[r2SCAN+U] potassium manganese fluoride in I4/mcm, no. 140: in-plane (ab) hole effective mass = 10 m₀, effective hole mass along the crystallographic c axis = 19 m₀
[r2SCAN+rVV10] C2H6AlBr3Te in Pbcm, no. 57: aluminum 3p occupation number per atom = 1.6, carbon 2p occupation number per atom = 3.5, centre of gravity of the occupied C 2p states with respect to the top of the valence band = -4.23 eV, hydrogen 1s occupation number per atom = 0.6, centre of gravity of the occupied H 1s states with respect to the top of the valence band = -4.83 eV, tellurium 5s occupation number per atom = 1.7
[r2SCAN] Ir2AgSn4 in R-3m, no. 166: ρ × λ (worst axis) = 40.8 ×10⁻¹⁶ Ω m²
[r2SCAN+U] NiCr3(PO4)4 in Pm, no. 6: Pugh's ratio B/G = 1.29, longitudinal sound velocity = 6.69 km s⁻¹, transverse elastic wave velocity v_t = 4.13 km s⁻¹, Debye sound velocity v_D = 4.55 km s⁻¹, Debye temperature T_D = 614 K, minimum lattice thermal conductivity = 1.7 W/m-K